Computed values

[r2SCAN with HSE06 band edges] Li8PbO6 (space group R-3), Mg on Li's site, site 6c at 0 0 0.35 (remark: further charges may be stable): number of unpaired electrons (q = +1) = 0.00, number of unpaired electrons (q = 0) = 1